First-principles data

compound & space group & case & theory & remark & result \\
\hline
(597) NiSi$_{2}$ surface & - & unreconstructed fluorite, (111) vicinal, whole Si-Ni-Si terrace termination, ground-state edge structure by PBEsol with chemical potentials set midway, least-coordinated atom Si, 5-fold, stoichiometric & r2SCAN+rVV10 on rescaled PBEsol geometries & not checked against measurements & specific surface energy 1.51 J/m² \\
cleavage of SiCl$_{4}$* into SiCl$_{3}$* and Cl* on the (111) face of Ni/Si-terminated NiSi predosed with 1.3 iPr-amd per square nanometre & - & 1.54 nm² cell, iPr-amd: N,N'-diisopropylacetamidinate & rev-vdW-DF2 & this method missed its lab check on clean surfaces' barriers; DFT didn't follow the whole path & activation energy from the adsorbed reactant 0.51 eV; transition-state energy referenced to the vapor-phase reactant 0.04 eV \\
tetragonal RuO$_{2}$ & P4$_{2}$/mnm & migration of the He interstitial & r2SCAN+rVV10 on rescaled r2SCAN geometries & not checked against measurements; run without spin, though r2SCAN would give the crystal moments & diffusion barrier along [001] without ZPE correction 0.09 eV; diffusion barrier along [001] with r2SCAN zero-point correction 0.08 eV \\
c-BN & - & C on the B site neighboring S on the N site, charge +1, spin 1/2, about C3v symmetry, nucleus: B with 3 N at 1.53 to 1.54 Å and 1 S at 1.77 Å, 3.08 Å from the atom with the most spin, mean of 3 alike & hybrid DFT (HSE06) & in a test radical the isotropic part was over 25% off the all-electron value & a$_{iso}$(¹¹B) -6.75 MHz; b(¹¹B) (A∥ = a + 2b) -0.47 MHz \\
(001)-oriented anatase TiO$_{2}$ after surface hydroxylation (4.7 × 10¹⁴ terminal OH groups/cm²) & - & C atom (bonded to 2 H, N and C; one of 3 alike) of intact adsorbed NEt3, at a coverage of 0.78/nm² & r2SCAN ΔSCF on r2SCAN+rVV10 geometries & not checked against measurements; the real surface's full reconstruction is left out; at best metastable, as a reacted form is lower & core-level C 1s binding-energy shift (relative to C bonded to 2 H, N and C in gaseous NEt3) -0.25 eV; initial-state part of the C 1s shift (relative to C bonded to 2 H, N and C in gaseous NEt3) 0.96 eV; final-state (screening) part of the C 1s shift (relative to C bonded to 2 H, N and C in gaseous NEt3) -1.21 eV \\
reaction Sc(MeCp)3(g) + SiHCl3(g) → ScSi(s) + 3 cyclo[C(CH2)CHCHCHCH](g) + 1/2 H2(g) + 3 HCl(g) & - & - & CCSD(T) with measured sublimation enthalpies and rev-vdW-DF2's formation energy of the solid & - & reaction enthalpy at 298 K 7.65 eV \\
the gas-phase ion-pair formation e⁻ + SiF(NMe2) → SiF⁻ + NMe2⁺ (rearranged) + e⁻ & - & - & r2SCAN-D4//ωB97X-D3(BJ) & not checked against measurements & thermodynamic threshold energy at 0 K 8.93 eV \\
H2 adsorbed on Al-terminated RuAl(100) precovered with 5.6 Cl per nm² & - & 1.07 nm² cell & RPBE//rev-vdW-DF2 & the same calculation in rev-vdW-DF2 missed its lab check on clean surfaces; the search may have missed a lower arrangement of the layer & adsorption energy E$_{ads}$ (negative = bound) 0.02 eV; change in adsorbate binding energy from the clean surface (positive = weakened, negative = strengthened) 0.01 eV \\